Computed values

When gaseous TiCp(NMe2)3 is calculated with PBE0-D3(BJ), the min. d(Ti-C) (central atom–ligand) is 2.398 Å, the largest Ti-C separation between central Ti and a ligand C is 2.426 Å, the Ti-N internuclear separation (center-ligand) is 1.914 Å, the q$_{IAO}$ of the central Ti is 1.30 e and the Bader partial charge on the Ti centre is 2.04 e. When gaseous Ti(MeCp)(OH)3 is calculated with PBE0-D3(BJ), the min. d(Ti-C) (central atom–ligand) is 2.365 Å, the largest Ti-C separation between central Ti and a ligand C is 2.414 Å, the min. d(Ti-O) (central atom–ligand) is 1.813 Å, the largest Ti-O separation between central Ti and a ligand O is 1.843 Å, the q$_{IAO}$ of the central Ti is 1.48 e and the Bader partial charge on the Ti centre is 2.21 e. When gaseous TiCp2Cl2 (name: dichlorobis(cyclopentadienyl)titanium) is calculated with ωB97X-D3(BJ), the shortest Ti–C bond length (central atom to ligand) is 2.338 Å, the largest Ti–C separation between centre and ligand is 2.389 Å, the center–ligand internuclear distance R(Ti–Cl) is 2.320 Å, the Cl-Ti-Cl bond angle is 96 °, the lowest value of ∠Cl–Ti–Cp is 105 ° and the widest Cl-Ti-Cp bond angle is 107 °. When gaseous TiCpCl⁺ (doublet, cation of: chloro(cyclopentadienyl)titanium) is calculated with ωB97X-D3(BJ), the shortest Ti–C bond length (central atom to ligand) is 2.257 Å, the largest Ti–C separation between centre and ligand is 2.323 Å, the Ti–Cl interatomic distance is 2.180 Å and the θ(Cl-Ti-Cp) is 177 °.